Calculated properties

hafnium tantalum selenide (HfTaSe₄) [C2/m], -1% biaxial strain parallel to (001) | PBE+D3(BJ) | lattice parameter a: 13.51 Å | unit-cell edge length b: 3.524 Å | unit cell dimension c: 6.210 Å | ρ_calc: 8.461 g cm⁻³ | ⟨d_NN⟩: 2.610 Å | min. Hf–1NN distance: 2.641 Å
indium niobium sulfide (InNbS₃), 2D sheet, isotropic in-plane strain of +0.75% | PBE (remark: doubtful) | E_vac − E_F: 4.2 eV
Al-Rh compound Al₂Rh [P4/mmm] | SCAN | density of states within about 0.2 eV of the Fermi energy: 0.392 states/eV per atom | ⟨v_F⟩: 7.755 10⁵ m/s
Zn-Cd compound Zn₃Cd [I4/mmm] | AM05 | density of states within about 0.2 eV of the Fermi energy: 0.304 states/eV per atom | ⟨v_F⟩: 13.77 10⁵ m/s